formula, symmetry, case, functional, remark, result
(10-10)-oriented Au1 In1 Sc1 surface, "P6_3/mmc, no. 194", 12.4 Å film, r²SCAN, -, D(E) averaged from about 0.2 eV below to about 0.2 eV above E_F 0.586 states/eV per atom
FeZrBr6, C2/m, "Te substituting for Br (site 2 of 2), 1 in 24", rVV10, -, lattice parameter along the a axis 6.605 Å; lattice constant b 11.49 Å; c 6.235 Å; average distance from the dopant site to its 2 nearest neighbors 2.704 Å; relative change in volume per atom 0.480 %
Ba3 Mg5 Sb6 Zn1, "P31m, no. 157", -, PET-OMat-S (machine-learned potential), -, V/N 33 Å3/atom
Cu1 Ge2 Mg3 Y3, "P-62m, no. 189", -, PET-MAD-S 1.6 (machine-learned potential), without LO-TO splitting, ω_max(Γ) 298 cm⁻¹
CaCo2P2, I4/mmm, "(100) surface, 5.7 Å film", PBEsol, -, D(E) averaged from about 0.2 eV below to about 0.2 eV above E_F 0.508 states/eV per atom; maximum spin magnetic moment on a single atom 0.000 Bohr magnetons
Cu2 Hg1 Se2 Si1 Te2, "Fmm2, no. 42", -, HSE06, -, V/N 25 Å3/atom
(001)-oriented As1 Pd3 Se1 surface, "C2/m, no. 12", 6.4 Å film, PBEsol, -, computed energy gap 0.0 eV
Ga1 Hf1 Ru2 Sc2, "I4/mmm, no. 139", -, PBEsol, -, formation energy per atom -0.6 eV/atom
Ga1 N6 Sc5, "C2/m, no. 12", "Pb dopant on a Sc site (site 2 of 3), 1 in 15", TASK, -, computed largest energy gap near the Fermi level 1.573 eV; computed energy gap between occupied and unoccupied states 0.000 eV
Ge1 S4 Sc5, -, "thin film exposing the (110) face, about 12 Å thick ({210} on the underlying cubic axes), with Y for the outermost Sc", HSE06, -, WF 2.1 eV
LiAuS2, C2/m, "(110) surface, 12.6 Å film", r²SCAN, -, EA 5.0 eV
(110)-oriented La2 Ni2 O5 surface, "P4_2/m, no. 84", 9.3 Å film, r²SCAN, -, computed lowest direct bandgap 0.938 eV
N5 Nb2 V2, "Cm, no. 8", -, AM05, -, D(E) averaged from about 0.4 eV below to about 0.4 eV above E_F 0.438 states/eV per atom
O4 Y2 Zn1, "C2/m, no. 12", "Ti dopant on an Y site (site 2 of 2), 1 in 8", HSE06, -, computed largest energy gap near the Fermi level 2.238 eV; computed energy gap between occupied and unoccupied states 1.145 eV; M_tot per cell 1 Bohr magnetons; maximum spin magnetic moment on a single atom 0.071 Bohr magnetons
Ni3 Pt1 Si2, "P4mm, no. 99", "neutral Ni vacancy defect (13-fold site), 24-atom cell, from the pure elements", MS2, doubtful: it includes the strain energy of another functional's geometry, energy of formation 1.3 eV
Ni1 Pd1 Sn1 Zr1, "F-43m, no. 216", "neutral Ni antisite on the Sn site, 32-atom cell", HSE06, -, D(E) averaged from about 0.4 eV below to about 0.4 eV above E_F 0.373 states/eV per atom
Pd2 Sc1 Sn1, "P6_3/mmc, no. 194", -, r2SCAN+SOC, doubtful: it includes the strain energy of another functional's geometry, formation energy per atom -0.8 eV/atom
Hf1 S4 Se2 Sn2, "C2/m, no. 12", "2D form, 3 layers", LDA, doubtful: the gap is so narrow that the bands may be inverted, hole conductivity effective mass (directional harmonic mean) 0.201 mₑ
Bi4 Pt2 Rh1, "C2/m, no. 12", -, r2SCAN+SOC, -, D(E) averaged from about 0.4 eV below to about 0.4 eV above E_F 0.497 states/eV per atom
C2 S1 Si1 Ti4, "P-6m2, no. 187", "P dopant on a C site, 1 in 8", OFR2, -, D(E) averaged from about 0.4 eV below to about 0.4 eV above E_F 0.412 states/eV per atom
wolframite-type nickel(II) molybdate, -, "Li dopant on a Ni site, 25% Li", LAK, not the ground state, M_tot per cell 5 Bohr magnetons; maximum spin magnetic moment on a single atom 1.480 Bohr magnetons
Al2 Cu1 Mo1, "P4/mmm, no. 123", "neutral Mo antisite on the Cu site, 32-atom cell, from the pure elements", PBEsol, -, energy of formation 1.4 eV
(110)-oriented Hf3 Pd1 Ru2 surface, "P4/mmm, no. 123", 9.0 Å film, PBEsol, -, E_surf 2.1 J/m2
CrTi2ZrN4, P4/mmm, "neutral Zr vacancy, 32-atom cell", PBEsol, doubtful, M_tot per cell 9.569 Bohr magnetons